Computed values

Crystal; Symmetry; Case; Method; Result
Ta5Nb3C2N2; P3m1; -; r2SCAN; "lattice parameter a 3.113 Å; lattice parameter c 19.58 Å"
chalcopyrite AgAlTe₂; -; point defect Rh_Al, 1 in 8; r2SCAN+D3(BJ)-ATM; energy of substitution 2.27 eV